DFT results

Q: What does MACE-MPA-0 (machine-learned potential) give for TaMoCo5Ru (P4/mmm) (remark: without LO-TO splitting)?
A: The ω$_{max}$(Γ) is 242 cm^-1.

Task: estimate the SevenNet-0 (machine-learned potential) result for Ca2MoO5 (C2) (remark: without LO-TO splitting).
Answer: ω$_{max}$(Γ) 766 cm^-1

Q: What does SevenNet-l3i5+D3(BJ) (machine-learned potential) give for α-KrF2 (I4/mmm) (at 4 GPa) (remark: without LO-TO splitting)?
A: The ω$_{max}$(Γ) is 482 cm^-1.

Q: What does PBEsol+D3(BJ) give for Cs2AuSb (Cmcm) (remark: doubtful: it relaxed to a cell whose proportions differ from the given one's by over 8%; without LO-TO splitting)?
A: The ω$_{max}$(Γ) is 199 cm^-1.

Task: estimate the PET-OMat-S (machine-learned potential) result for ZnRuY$_{2}$C (P4/mmm, #123) (remark: without LO-TO splitting).
Answer: ω$_{max}$(Γ) 700 cm^-1

Task: estimate the GGA-PBEsol result for Sn$_{3}$La$_{4}$ (R-3, #148) (remark: without LO-TO splitting).
Answer: ω$_{max}$(Γ) 136 cm^-1

Q: What does GGA-PBEsol give for AgBiSiSe4 (I-4) (remark: without LO-TO splitting)?
A: The ω$_{max}$(Γ) is 392 cm^-1.

Task: estimate the EAM (force field) result for AlCo$_{3}$Ag$_{3}$ (R3m, #160) (remark: without LO-TO splitting).
Answer: ω$_{max}$(Γ) 298 cm^-1

Task: estimate the SG4 result for CaH$_{4}$O$_{2}$Br$_{2}$ (C2/m, #12) (remark: without LO-TO splitting).
Answer: ω$_{max}$(Γ) 3477 cm^-1

Task: estimate the r²SCAN result for PbAl$_{4}$Co$_{5}$ (P4/mmm, #123) (remark: doubtful; without LO-TO splitting).
Answer: ω$_{max}$(Γ) 409 cm^-1

Task: estimate the SevenNet-0 (machine-learned potential) result for TiVIr6 (P-6m2) (remark: without LO-TO splitting).
Answer: ω$_{max}$(Γ) 210 cm^-1

Q: What does SG4 give for Na6PO5Br (F-43m) (remark: without LO-TO splitting)?
A: The ω$_{max}$(Γ) is 971 cm^-1.